Ti5ZrN6(131) surface (C2/m, no. 12) by the study of adsorption in HSE06+D4 (starting from r²SCAN's structures) -> hydrogen adsorption energy E_ads at the HSE06-D4 level -0.19 eV, chlorine adsorption energy E_ads at the HSE06-D4 level -2.39 eV, HSE06+D4 adsorption energy difference (H minus Cl) 2.20 eV